Simulation summary

Within the mean of r²SCAN and BEEF-vdW, oxygen on a monolayer of Co on Ni on Co(0001) at +1% strain is found to have an adsorption energy of oxygen at a coverage of 1/4 ML of -2.77 eV, an adsorption energy of oxygen on increasing the coverage from 1/4 to 1/2 ML of -1.75 eV, an adsorption energy of oxygen on increasing the coverage from 1/2 to 1 ML of -1.17 eV, a work-function change Δφ at 1/4 monolayer of 0.49 eV, a ν_⊥(O) at 1/4 ML of 477 cm^-1 and a surface–subsurface layer swap energy with adsorbed O of 0.11 eV atom⁻¹. Within HSE06 + spin-orbit coupling, Ga substituting for Ge in the amorphous Ti₀.₅₀(Si,Ge)0.50 contact film on Si₀.₅Ge₀.₅ (site 15 with 6 Ti, 1 Ge and 1 Si neighbors, wide sample 3) is found to have an impurity segregation energy from the bulk of -0.42 eV and a ΔSBH for electrons of 0.018 eV. the O/Ag(111) system at an applied strain of +6.5% was studied in HSE06 (our DFT code, free layers: 2, k points: 12, layers: 4), where its adsorption energy of oxygen at a coverage of 1/4 ML equals -0.23 eV and its work-function change Δφ at 1/4 monolayer equals 1.18 eV. Within HSE06 + spin-orbit coupling, selenium incorporated in the film on the germanium site surrounded by 4 titanium and 1 germanium atoms (site 7) in sample 2 of germanium contacted with amorphous Ti₀.₅₀Ge₀.₅₀ is found to have an impurity segregation energy from the bulk of -2.98 eV and a ΔSBH for electrons of 0.021 eV. Within HSE06 hybrid DFT, F hopping along Si⁰-Si¹⁺-O at a thick Si(001)/SiO2 interface, model G (entry 30: Si-Si 2.33 Å, Si-O-Si 138°) is found to have a form. energy w.r.t. the atom in c-Si of -0.03 eV. the BF + FH₂Si–OH insertion reaction was studied in CCSD(T) at the basis limit, where its insertion barrier height equals 32.25 kJ mol⁻¹ and its energy of reaction equals -194.28 kJ mol⁻¹. Within HSE06 + spin-orbit coupling, Al substituting for Si in the film (site 1, 2 Ti and 2 Si neighbors) of the amorphous Ti₀.₅₀Si₀.₅₀/Si contact (wide sample 9) is found to have an impurity segregation energy from the bulk of -1.57 eV and a ΔSBH for electrons of 0.053 eV. the lead hop from Si(II) to Si(IV) across bridge 26 (Si–O–Si angle 159°), with sulfur replacing the bridging oxygen, at a rough interface between (001) silicon and SiO₂ was studied in HSE06 hybrid DFT, where its form. energy w.r.t. the atom in c-Si equals 1.06 eV and its energy change ΔE of the diffusion jump equals 0.120 eV. Within r²SCAN (VASP, free layers: 2, k points: 12, layers: 6, spin orbit: False), oxygen on a monolayer of Tc on Rh on Re(0001) is found to have an adsorption energy of oxygen at a coverage of 1/4 ML of -4.01 eV and a work-function change Δφ at 1/4 monolayer of -0.08 eV. Within the mean of r²SCAN and BEEF-vdW, O on Al–Au–Al(111) under +2% strain is found to have an adsorption energy of oxygen at a coverage of 1/4 ML of -4.81 eV, an adsorption energy of oxygen on increasing the coverage from 1/4 to 1/2 ML of -4.96 eV and a surface–subsurface layer swap energy with adsorbed O of 2.4 eV atom⁻¹. oxygen chemisorbed on a one-atom-thick ruthenium overlayer on the (111) face of platinum was studied in the mean of r²SCAN and BEEF-vdW, where its adsorption energy of oxygen at a coverage of 1/4 ML equals -3.12 eV, its adsorption energy of oxygen on increasing the coverage from 1/4 to 1/2 ML equals -2.63 eV, its adsorption energy of oxygen on increasing the coverage from 1/2 to 1 ML equals -2.31 eV, its work-function change Δφ at 1/4 monolayer equals -0.03 eV, its ν_⊥(O) at 1/4 ML equals 397 cm^-1 and its surface–subsurface layer swap energy with adsorbed O equals 0.41 eV atom⁻¹. Within HSE06 + spin-orbit coupling, arsenic incorporated in the film on the silicon site surrounded by 6 titanium and 3 silicon atoms (site 9) in sample 1 of silicon contacted with amorphous Ti₀.₅₀Si₀.₅₀ is found to have an impurity segregation energy from the bulk of -0.87 eV and a ΔSBH for electrons of 0.017 eV. Within r²SCAN (VASP, on a learned potential's structure, coarse mesh), the Ru(112̄1) GB with C_i at site 1 is found to have a per-defect segregation energy of -0.52 eV and a γ_GB of 0.61 J/m2. Within r²SCAN (our DFT code, on VASP's structure), indium incorporated in the film on the silicon site surrounded by 4 titanium and 3 silicon atoms (site 1) in sample 3 of silicon contacted with amorphous Ti₀.₅₀Si₀.₅₀ is found to have an impurity segregation energy from the bulk of -0.64 eV and a ΔSBH for electrons of 0.07 eV. Within BEEF-vdW (VASP, free layers: 2, k points: 12, layers: 4), O₂ on Zr(0001) at an oxygen coverage of 1/2 ML is found to have a ΔE‡(O₂ dissociation) of 0.00 eV, a ΔE for dissociative adsorption of O₂ of -10.52 eV and an initial work function before O₂ adsorbs of 4.37 eV. Within r2SCAN meta-GGA, arsenic incorporated in the film on the silicon site surrounded by 1 nickel and 3 silicon atoms (site 1) in sample 3 of silicon contacted with amorphous Ni₀.₅₀Si₀.₅₀ is found to have a volume increase due to the dopant of 3.06 Å^3, a residual energy E_res after removing the dopant of 0.0014 eV and an absolute residual ΔV after dopant removal of 0.10 Å^3. the O/Os(0001) system at an applied strain of +0.5% was studied in BEEF-vdW (Quantum ESPRESSO, free layers: 2, k points: 18, layers: 4), where its adsorption energy of oxygen on increasing the coverage from 1/2 to 1 ML equals -1.48 eV. Within HSE06 hybrid DFT, the O-Si⁴⁺-O pathway for silicon migration around site 30 in glassy SiO₂ (model A, θ(Si-O-Si) = 127° and 132°) is found to have an energy change ΔE of the diffusion jump of 1.36 eV. a Σ3(112) GB in Mo with S segregated to both the large- and small-volume substitutional sites was studied in LDA (VASP, on a learned potential's structure, mesh ang: 32), where its per-defect segregation energy equals -1.11 eV and its γ_GB equals -2.32 J/m2. Within HSE06 (VASP, on a learned potential's structure, repeats: 2x1x1), O diffusion via O-Si⁴⁺-O around site 40 in model D of amorphous SiO₂ (Si-O-Si bond angles of 123° and 128°) is found to have a form. energy w.r.t. the atom in c-Si of 3.72 eV. Within HSE06 hybrid DFT, the O-Al-O migration pathway of Cs in non-crystalline SiO₂ with Al in place of Si⁴⁺ (structural model A, 137° and 138° Si-O-Si angles around site 79) is found to have a form. energy w.r.t. the atom in c-Si of -11.95 eV and an energy change ΔE of the diffusion jump of 0.220 eV. Within r2SCAN meta-GGA, the Sb-for-Si substitution at plane 4, site 1 (4-fold coordinated by Si) in a-Ti₀.₅₀Si₀.₅₀-on-Si contact sample 17 is found to have a volume increase due to the dopant of 8.19 Å^3, a residual energy E_res after removing the dopant of 0.00020 eV and an absolute residual ΔV after dopant removal of 0.26 Å^3. the Ru (101̄2) GB containing a vacancy at its loose site was studied in PET-MAD (a learned potential), where its per-defect segregation energy equals 0.12 eV and its excess free volume equals 0.868 angstrom. a Σ5(210) grain boundary in Cu with its roomy atom taken out, in a 2-fold cell was studied in r2SCAN meta-GGA, where its per-defect segregation energy equals 0.136 eV, its γ_GB equals 1.743 J/m2, its excess free volume equals 0.700 angstrom and its specific GB resistivity γ equals 0.296 fΩ m².